Nb3Ru4Cu [I4/mmm] / DFT-r2SCAN / D(E) averaged from about 0.2 eV below to about 0.2 eV above E_F: 0.301 states/eV per atom
FePt₂Zn [P4/mmm, #123], +2.4% biaxial strain in the (001) plane / MACE-MPA-0 (machine-learned potential) / strain energy: 11.18 meV per atom / avg. in-plane stress (+ = tension): 4.863 GPa